DFT results

Calculations on trigonal Ta2WSiC4 (space group P3m1, no. 156) with PET-OMAD-S (machine-learned potential) yield a lowest zone-center optical phonon frequency (negative if imaginary) of 56.34 cm⁻¹.
With HSE06+D3, we obtain for InGa3Al4Se8 (space group P3m1) a computed minimum vertical band gap of 2.170 eV.
Calculations on OsPt6Ni (space group P4/mmm) with PET-OMat-S (machine-learned potential) yield a Voigt–Reuss–Hill shear modulus of 83.36 GPa, a Young's modulus (Voigt–Reuss–Hill average) of 224.7 GPa, a C11 of 328.7 GPa, a C12 of 206.1 GPa, a C13 of 205.0 GPa and a C33 of 323.0 GPa.
Calculations on tetragonal Co5GaAl4 (space group P4/mmm, no. 123) with RPA@r2SCAN yield a ΔEf of -0.5 eV per atom.